Within r2SCAN+rVV10, a short-circuited TiN(111)/Hf<sub>0.5</sub>Zr<sub>0.5</sub>O<sub>2</sub>(001)/TiN(111) capacitor with a polar Pca2_1 film and Ti-terminated electrodes (8 cation planes thick, ordered alloy, rock-salt TiN strained to fit the film, abrupt single-domain model, polarization counted from cubic fluorite, with 1/2 O added and 1/2 H added for each outermost cation at its top interface, polarized away from the top interface, at the interface that the polarization points away from) (remark: not checked against measurements; the film became distorted at an interface) is found to have an areal density of contacts from the film's H to the electrode's Ti of 5.0 per nm², a shortest length of contacts from the film's H to the electrode's Ti of 1.84 Å, a mean length of contacts from the film's H to the electrode's Ti of 1.92 Å, an areal density of contacts from the film's O to the electrode's Ti of 34.1 per nm², a shortest length of contacts from the film's O to the electrode's Ti of 1.98 Å and a mean length of contacts from the film's O to the electrode's Ti of 2.18 Å.